{"compound": "interstitial Cl in amorphous In-Ga-Zn-O with an In:Ga:Zn atomic ratio of 2:1:1", "system": "site where it sits as a chloride ion in charge state -1, Cl bonded to In at 2.42 Å and Ga at 2.61 Å, E_F at the CBM, relative to ½Cl₂", "method": "hybrid DFT (HSE06)", "remark": "a learned potential made the glass; not checked against measurements; one site in one model", "ΔE_f (charge -1) [eV]": -0.81}
{"compound": "Ru(0001) with adsorbed CHCHCHC", "method": "rev-vdW-DF2", "remark": "this method missed its lab check", "formation energy with CH₄(g) and H₂(g) as reference states [eV]": 3.01}